compound; symmetry; method; lowest q = 0 optical phonon frequency ν_opt (minus sign if imaginary) [cm^-1]
CaAuAl4Ge2; R-3m; PET-OMat-S (machine-learned potential); 48.44